Computed values

According to r2SCAN, AlScGe (I4/mmm, No. 139) has a volume of 17.9 Å³/atom.

At the r2SCAN level, a neutral Pd vacancy (site 3 of 5) in HfPd14Ag (P4/mmm) (32-atom cell, from the pure elements) shows an E_f of 1.46 eV.